crystal	system	method	shortest Ti–Ga bond length, q = +2 [Å]	shortest Ti–Ga bond length, q = +1 [Å]
luzonite-type AlAs₄Ga₃	point defect Tiᵢ, ordered alloy	DD-RSH-CAM	2.68	2.63